DFT results

compound & case & theory & remark & result \\
\hline
reaction HI* → H* + I* on Al-terminated θ-CuAl2(001) precovered with 10.9 F per nm² & slab cell with a surface area of 1.46 nm² & RPBE//rev-vdW-DF2 & not checked against measurements; the surface itself rearranges; the layer rearranges into a lower form than its reference; the layer has a lower arrangement that the search missed; the search may have missed a lower arrangement of the layer; may include a further rebuilding of the surface & reaction energy (each species adsorbed separately) -2.00 eV \\
polar orthorhombic (Pca21) ZrO2 with S on 3.12% of the anion sites & stress-free, Zr32O62S2 cell, single domain, axis 1 the long one and 3 along the polarization as counted from fluorite & r2SCAN+rVV10 & - & clamped-ion piezoelectric constant e33 0.60 C/m²; internal-strain part of the piezoelectric constant e33 -2.34 C/m²; clamped-ion elastic constant C33 394 GPa \\